near-interface V_Si at the polar faces of 4H-SiC under nitrided SiO2, 0.6 Å into the 4H-SiC from interface 1, the Si face, (0001), of 4H-SiC against nitrided SiO2, at a site bonded to 3 C + 1 N / HSE06 hybrid DFT (remark: one site in one model; a broken-symmetry spin state; this method missed its lab check) / C-13 Fermi contact hyperfine constant A_iso of the most spin-polarized atom, charge state -1: 116.0 MHz